DFT results

r²SCAN run on alpha-Al2O3 (R-3c), defect pair of Al-site Zn and O-site F, q = 0 finished: Bader charge of O (one atom 3.0 Å from the defect's centre) = -1.59 e, Bader charge of O (mean over 2 atoms 3.2 Å from the defect's centre) = -1.68 e, Bader charge of O (mean over 2 atoms 3.6 Å from the defect's centre) = -1.68 e, Bader charge of O (one atom 3.8 Å from the defect's centre) = -1.68 e, Bader charge of O (one atom 4.6 Å from the defect's centre) = -1.68 e, Bader charge of O (one atom 5.1 Å from the defect's centre) = -1.68 e
r²SCAN run on monoclinic HfO2, defect pair of a native O interstitial and Hf-site Sn, q = +2 finished: Bader charge of O (one atom 1.3 Å from the defect's centre) = -0.67 e, Bader charge of O (one atom 1.5 Å from the defect's centre) = -0.15 e, Bader charge of O (one atom 1.6 Å from the defect's centre) = -1.26 e, Bader charge of O (one atom 2.1 Å from the defect's centre) = -1.33 e, Bader charge of O (one atom 2.4 Å from the defect's centre) = -1.28 e, Bader charge of Hf (one atom 2.6 Å from the defect's centre) = 2.62 e
r²SCAN on r²SCAN+rVV10 geometries run on a-SiO2 (4.1 OH/nm²), surface O atom (bonded to Si, and to Sn of the adsorbate; 0.2 Å below the adsorbate-free surface's top heavy atom; one of 2 alike) beside the adsorbed product of the step O-H* + O-Sn(NMe2)3* → (O)2Sn(NMe2)2* + HNMe2 (earlier: Sn(NMe2)4 binds at O-H and loses NMe2 as HNMe2), adsorbate coverage of 0.69 per nm² (remark: one small patch, and a learned potential made the glass; the surface is metastable, as it has a lower form; the product may have lower forms) finished: Bader charge of O (ground state) = -1.45 e, Bader charge of O (with the core hole, counting its charge) = -0.83 e, range of the initial-state O 1s shifts over the like atoms (highest less lowest) = 0.15 eV